Calculated properties

Compound	Symmetry	Functional	Result
ZnMn2Cl6	C2/c	r²SCAN+U+rVV10	average Bader volume per Zn atom 12.5 Å³; average Bader volume per Mn atom 11.7 Å³; average Bader volume per Cl atom 28.3 Å³
ZnIn2Ga	P4/mmm, #123	DFT-r2SCAN	average Bader volume per Zn atom 18.0 Å³; average Bader volume per In atom 22.8 Å³; average Bader volume per Ga atom 20.9 Å³
PaSn4S7	Cm, #8	r²SCAN+rVV10	average Bader volume per Pa atom 18.9 Å³; average Bader volume per Sn atom 22.8 Å³; average Bader volume per S atom 28.4 Å³
NiPd9Cu2	P4/mmm	DFT-r2SCAN	average Bader volume per Ni atom 11.0 Å³; average Bader volume per Pd atom 15.1 Å³; average Bader volume per Cu atom 11.2 Å³
Sm3Tl5	Cmcm, #63	DFT-r2SCAN	average Bader volume per Sm atom 21.6 Å³; average Bader volume per Tl atom 31.2 Å³
NdRu2P2	I4/mmm	DFT-r2SCAN	average Bader volume per Nd atom 18.9 Å³; average Bader volume per Ru atom 16.1 Å³; average Bader volume per P atom 16.7 Å³
Li2FeSnO4	C2/c	r²SCAN+U	average Bader volume per Li atom 3.2 Å³; average Bader volume per Fe atom 9.4 Å³; average Bader volume per Sn atom 9.7 Å³; average Bader volume per O atom 14.0 Å³
Pu3F8	Pm-3m, #221	r²SCAN+U	average Bader volume per Pu atom 19.4 Å³; average Bader volume per F atom 15.4 Å³
K3Sr2PtO6	C2/m, #12	DFT-r2SCAN	average Bader volume per K atom 19.0 Å³; average Bader volume per Sr atom 16.8 Å³; average Bader volume per Pt atom 12.8 Å³; average Bader volume per O atom 15.1 Å³
Sr3Rh7P2	R-3m	DFT-r2SCAN	average Bader volume per Sr atom 17.6 Å³; average Bader volume per Rh atom 20.1 Å³; average Bader volume per P atom 12.2 Å³
K3EuSi3O8(OH)2	Pnma, #62	DFT-r2SCAN	average Bader volume per K atom 20.3 Å³; average Bader volume per Eu atom 15.4 Å³; average Bader volume per H atom 1.5 Å³; average Bader volume per Si atom 2.8 Å³; average Bader volume per O atom 17.9 Å³
HfTiSi2O8	I-4m2, #119	DFT-r2SCAN	average Bader volume per Hf atom 9.2 Å³; average Bader volume per Ti atom 7.0 Å³; average Bader volume per Si atom 2.8 Å³; average Bader volume per O atom 12.7 Å³
HfTi3N4	Cmmm, #65	DFT-r2SCAN	average Bader volume per Hf atom 10.2 Å³; average Bader volume per Ti atom 8.0 Å³; average Bader volume per N atom 11.6 Å³
Na2PbMnBr6	R3	r²SCAN+U+rVV10	average Bader volume per Na atom 9.5 Å³; average Bader volume per Pb atom 25.4 Å³; average Bader volume per Mn atom 12.6 Å³; average Bader volume per Br atom 39.4 Å³
Sr3CaMn3TiO12	Pma2, #28	r²SCAN+U	average Bader volume per Sr atom 14.6 Å³; average Bader volume per Ca atom 11.6 Å³; average Bader volume per Mn atom 6.5 Å³; average Bader volume per Ti atom 6.5 Å³; average Bader volume per O atom 11.6 Å³
KLiSnSe2	C2/m, #12	r²SCAN+rVV10	average Bader volume per K atom 23.4 Å³; average Bader volume per Li atom 3.5 Å³; average Bader volume per Sn atom 31.7 Å³; average Bader volume per Se atom 41.4 Å³
CaNb(BO3)2	R-3, #148	DFT-r2SCAN	average Bader volume per Ca atom 11.9 Å³; average Bader volume per Nb atom 10.4 Å³; average Bader volume per B atom 1.6 Å³; average Bader volume per O atom 14.2 Å³
MgV(CO3)2	R-3	r²SCAN+U	average Bader volume per Mg atom 4.7 Å³; average Bader volume per V atom 10.2 Å³; average Bader volume per C atom 2.8 Å³; average Bader volume per O atom 12.5 Å³
Fe3Pd12Al	P4/mmm, #123	DFT-r2SCAN	average Bader volume per Fe atom 10.8 Å³; average Bader volume per Pd atom 15.9 Å³; average Bader volume per Al atom 7.3 Å³
CuIn2AsSe2	I-4m2, #119	r²SCAN+rVV10	average Bader volume per Cu atom 15.7 Å³; average Bader volume per In atom 22.1 Å³; average Bader volume per As atom 32.0 Å³; average Bader volume per Se atom 30.6 Å³
Pd12Cu6Sn	R-3, #148	DFT-r2SCAN	average Bader volume per Pd atom 15.5 Å³; average Bader volume per Cu atom 11.5 Å³; average Bader volume per Sn atom 14.5 Å³
Nb4SiC2S	P-6m2, #187	DFT-r2SCAN	average Bader volume per Nb atom 12.5 Å³; average Bader volume per Si atom 18.9 Å³; average Bader volume per C atom 11.6 Å³; average Bader volume per S atom 18.6 Å³
Hf4RuRh3	P4/mmm, #123	DFT-r2SCAN	average Bader volume per Hf atom 13.2 Å³; average Bader volume per Ru atom 21.3 Å³; average Bader volume per Rh atom 21.0 Å³
AuAlTe	C2/m	r²SCAN+rVV10	average Bader volume per Au atom 31.0 Å³; average Bader volume per Al atom 6.9 Å³; average Bader volume per Te atom 35.0 Å³